We ran r2SCAN meta-GGA on V$_6$PtGa$_5$ in Immm, No. 71 and found that its bulk modulus is 136 GPa.